CuAu-ordered InGaSb$_{2}$ (P$\bar{4}$m2) | CHGNet 0.3.0 (machine-learned potential) | frequency of the lowest Γ-point optical mode (negative values denote imaginary frequencies): 38.32 1/cm
Hf$_{2}$Zr$_{3}$Ga (P$\bar{6}$m2) | PET-OMat-S (machine-learned potential) | frequency of the lowest Γ-point optical mode (negative values denote imaginary frequencies): 40.62 1/cm